DFT results

| Formula | System | Theory | Shortest Cl-Ir contact [Å] | Bader charge of the Cl solute [e] | Δδn (normal expansion, relative to clean GB) [Å] |
|---|---|---|---|---|---|
| chlorine at a Σ5 coincidence-site-lattice symmetric tilt boundary in fcc Ir, (310) plane and [001] tilt axis | Ir-site substitution, solute areal density 1.07 nm⁻² | r²SCAN | 2.40 | -0.35 | 0.04 |